bcc Mo Σ5 (310)[001] symmetrical tilt grain boundary with Sc impurity, most compressed Mo substitutional site, solute coverage 1/0.78 nm⁻²
functional: r²SCAN
remark: this method missed its lab check
impurity segregation energy with respect to the substitutional position in bulk Mo (negative = attractive): 0.12 eV